[r2SCAN+rVV10] unsupported (001) nanosheet of 10 cation layers taken from the Pbcn polymorph of SnO2 (isostructural with α-PbO2), indices in the a, b, c = 4.7, 5.7, 5.2 Å setting, adsorbate-free (remark: not checked against measurements): spacing between cation layers 1 and 2 (counted from the surface, mean of both faces) = 2.626 Å, spacing between cation layers 2 and 3 (counted from the surface, mean of both faces) = 2.658 Å, spacing between cation layers 3 and 4 (counted from the surface, mean of both faces) = 2.609 Å, spacing between cation layers 4 and 5 (counted from the surface, mean of both faces) = 2.621 Å, spacing between cation layers 5 and 6 (counted from the surface, mean of both faces) = 2.617 Å
[r2SCAN+rVV10] M-phase (P21/c) HfO2 (-101) film with 8 layers of metal ions and vacuum on both sides, NH3 coverage of 3 per 35 Å² on each side (remark: not checked against measurements): spacing between cation layers 1 and 2 (counted from the surface, mean of both faces) = 1.889 Å, spacing between cation layers 2 and 3 (counted from the surface, mean of both faces) = 2.020 Å, spacing between cation layers 3 and 4 (counted from the surface, mean of both faces) = 1.982 Å, spacing between cation layers 4 and 5 (counted from the surface, mean of both faces) = 1.974 Å
[r2SCAN+rVV10] 6-cation-layer CeO2(100) slab (fluorite, Fm-3m) in vacuum, each face with 1 extra O in peroxide form per 29 Å² surface cell (remark: not checked against measurements): spacing between cation layers 1 and 2 (counted from the surface, mean of both faces) = 2.721 Å, spacing between cation layers 2 and 3 (counted from the surface, mean of both faces) = 2.720 Å, spacing between cation layers 3 and 4 (counted from the surface, mean of both faces) = 2.716 Å
[r2SCAN+rVV10] a free-standing (010) film of 10 cation layers cut from β (C2/m) Ga2O3, indexed on a 12.2 × 3.0 × 5.8 Å cell, with 3 NH3 taken up on each face per 69 Å² cell (remark: not checked against measurements): spacing between cation layers 1 and 2 (counted from the surface, mean of both faces) = 1.385 Å, spacing between cation layers 2 and 3 (counted from the surface, mean of both faces) = 1.602 Å, spacing between cation layers 3 and 4 (counted from the surface, mean of both faces) = 1.493 Å, spacing between cation layers 4 and 5 (counted from the surface, mean of both faces) = 1.538 Å, spacing between cation layers 5 and 6 (counted from the surface, mean of both faces) = 1.507 Å
[r2SCAN+rVV10] vacuum-separated Hf0.5Zr0.5O2 (211) slab containing 5 cation planes and constructed from the antipolar orthorhombic structure (space group Pbca), indices on the 10.0×5.2×5.1 Å cell, Hf/Zr in alternate planes, in-plane lattice optimized, area normalization to the as-cut cell, no passivation (remark: not checked against measurements): spacing between cation layers 1 and 2 (counted from the face with the higher vacuum level) = 2.988 Å, spacing between cation layers 2 and 3 (counted from the face with the higher vacuum level) = 2.982 Å, spacing between cation layers 3 and 4 (counted from the face with the higher vacuum level) = 2.982 Å, spacing between cation layers 4 and 5 (counted from the face with the higher vacuum level) = 2.990 Å